First-principles data

reaction of adsorbed N,N'-dimethylacetamidinate with adsorbed HCOOH to give adsorbed N,N'-dimethylacetamidine and adsorbed HCOO on Ru(10-15), HMe-amd: N,N'-dimethylacetamidine, Me-amd: N,N'-dimethylacetamidinate by optB88-vdW//rev-vdW-DF2 (remark: the same calculation in rev-vdW-DF2 missed its lab check) → Ea relative to separately adsorbed reactants 0.59 eV
surface step MoO₂Cl₂* + H* → MoO₂Cl* + HCl* on an Mo(110) slab carrying 10.7 preadsorbed H atoms per nm², 1.12 nm² cell by r2SCAN+rVV10//rev-vdW-DF2 (remark: the same calculation in rev-vdW-DF2 missed its lab check on clean surfaces' barriers; the layer rearranges into a higher form than its reference, and a lower one may exist; it may split as it lands; only an estimate, as no saddle converged) → Ea relative to separately adsorbed reactants 2.39 eV